We ran r²SCAN+rVV10 on Ba$_{2}$Sb$_{2}$Te in No. 139 and found that its interband ε2 (0.5 eV) is 2.0, its interband ε2 (0.75 eV) is 15, its interband ε2 (1 eV) is 5.1, its interband ε2 (1.25 eV) is 2.5, its interband ε2 (1.5 eV) is 2.1 and its interband ε2 (2 eV) is 2.2.

When Pd7Al2Si2 in Imm2 is calculated with r2SCAN meta-GGA, the interband ε2 (3 eV) is 13 and the interband ε2 (5 eV) is 6.4.

We ran r2SCAN meta-GGA on Y2Zn4Ga3Al in P-4m2 and found that its interband ε2 (3 eV) is 19 and its interband ε2 (5 eV) is 7.7.

When ZrCo$_{4}$Pd in No. 216 is calculated with r2SCAN meta-GGA, the interband ε2 (3 eV) is 18 and the interband ε2 (5 eV) is 9.3.

We ran r2SCAN meta-GGA on LaNi2Cu2 in I4/mmm and found that its interband ε2 (0.5 eV) is 53, its interband ε2 (0.75 eV) is 39, its interband ε2 (1 eV) is 30, its interband ε2 (1.25 eV) is 29, its interband ε2 (1.5 eV) is 26 and its interband ε2 (2 eV) is 22.

When Bi$_{3}$SbAs$_{4}$ in No. 221 is calculated with r²SCAN+rVV10, the interband ε2 (0.5 eV) is 356, the interband ε2 (0.75 eV) is 451, the interband ε2 (1 eV) is 172, the interband ε2 (1.25 eV) is 76, the interband ε2 (1.5 eV) is 37 and the interband ε2 (2 eV) is 12.

We ran r2SCAN meta-GGA on YNb$_{6}$Sn$_{6}$ in No. 71 and found that its interband ε2 (3 eV) is 16 and its interband ε2 (5 eV) is 13.

We ran r2SCAN meta-GGA on Sc$_{6}$PtGa$_{5}$ in No. 65 and found that its interband ε2 (0.5 eV) is 55, its interband ε2 (0.75 eV) is 43, its interband ε2 (1 eV) is 34, its interband ε2 (1.25 eV) is 35, its interband ε2 (1.5 eV) is 29 and its interband ε2 (2 eV) is 21.